Simulation summary

formula & case & functional & remark & W 4f7/2 binding energy (referenced to the Fermi level, calibrated to one measured line) [eV] & tungsten 4f7/2 core-electron binding energy shift (ΔCEBE) from the same level in the substrate [eV] \\
\hline
clean (110) surface of tungsten & surface W atom (bonded to H and 10 W, and to 2 C of the adsorbate; 0.1 Å above the adsorbate-free surface's top heavy atom) beside reacted acetic acid (split into C2H4O (on W) and O (on W)), coverage = 0.88/nm2 & RPBE ΔSCF on r2SCAN+rVV10 geometries & its lab check passed, but had no case like this; other products may be lower & 31.26 & -0.13 \\